| Compound | Symmetry | System | Method | Remark | Result |
|---|---|---|---|---|---|
| rutile germanium(IV) oxide | - | calcium substitutional on germanium | hybrid DFT (HSE06) | - | luminescence band width at room temperature for capture of an electron by the defect with charge -1 0.74 eV |
| luzonite Ga3AlAs4 | P-43m | Ti on Al's site, an ordered alloy | hybrid DFT (HSE06) | this method missed its lab check on levels | luminescence band width at room temperature for capture of an electron by the defect with charge +1 0.21 eV |